{"compound": "As2S3", "space_group": "P21/c", "system": "sheet, 2 layers", "method": "PBE+D3(BJ)", "ionisation energy [eV]": 5.71}